formula & space group & system & functional & remark & result \\
\hline
diamond cubic silicon & Fd-3m & complex of a monovacancy and interstitial Cl, lowest-energy structure taken separately for each charge & HSE06 & the spin is unsure & (+2/+1) charge transition level above the VBM at -1.5% hydrostatic volume change 0.163 eV; (+2/+1) charge transition level above the VBM at +1.5% hydrostatic volume change 0.167 eV; thermodynamic transition level (+2/+1) relative to the valence band maximum, uniaxial stress along [110] giving -1% strain, energetically preferred orientation 0.069 eV; thermodynamic transition level (+2/+1) relative to the valence band maximum, uniaxial stress along [110] giving +1% strain, energetically preferred orientation 0.120 eV \\
InGaZnO4 & P2/m & Ga on Zn's site next to Zn on Ga's site, with its cations ordered, in its lowest form at each charge & HSE06 & the supercell may bias an open shell's anisotropy; its two charges lie on unlike sites or axes; not checked against measurements & (+1/0) charge transition level above the VBM at -1.5% hydrostatic volume change 0.184 eV; (+1/0) charge transition level above the VBM at +1.5% hydrostatic volume change 0.305 eV; Fermi level above E$_{V}$ at which the stable charge state changes between +1 and 0, with -2% biaxial strain in the (001) plane 0.372 eV; Fermi level above E$_{V}$ at which the stable charge state changes between +1 and 0, with +2% biaxial strain in the (001) plane 0.165 eV; defect level E(+1/0) − E$_{v}$, uniaxially stressed along [100] to -1% strain 0.239 eV; defect level E(+1/0) − E$_{v}$, uniaxially stressed along [100] to +1% strain 0.246 eV \\